Simulation summary

At the RPBE level, a single Ru atom adsorbed on a two-monolayer pseudomorphic Ru film on Rh(111) (remark: not checked against measurements; the added element's arrangement is assumed) shows a hopping diffusion barrier in the easiest direction of 0.561 eV.
At the GGA-PBEsol level, an isolated F adatom on single-layer WSe<sub>2</sub> (remark: the same calculation in r2SCAN+rVV10 missed its lab check on barriers) shows a hopping diffusion barrier in the easiest direction of 0.092 eV.
According to HSE06//r²SCAN+rVV10, a single Co adatom on clean GaAs(110) (remark: the same calculation in r2SCAN+rVV10 missed its lab check on barriers; it lies within the top layers, so is no ordinary adatom; assumes that the spin changes freely along the path) has a hopping diffusion barrier in the easiest direction of 0.215 eV and a hopping diffusion barrier in the second easiest direction of 0.773 eV.
At the RPBE level, a single P adatom on Ni(111) (remark: the same calculation in r2SCAN+rVV10 missed its lab check on barriers) shows a hopping diffusion barrier in the easiest direction of 0.157 eV.